Computed values

| formula | space group | theory | formation energy [eV atom⁻¹] |
|---|---|---|---|
| Ga2InSb3 | Imm2, No. 44 | GGA-PBEsol | -0.10 |
| KNa2P | Fm-3m, No. 225 | DFT-LDA | -0.34 |
| LaSe2 | C2/m | RPA@r2SCAN | -1.83 |
| GaLi3 | Fm-3m, No. 225 | RPA@r2SCAN | -0.20 |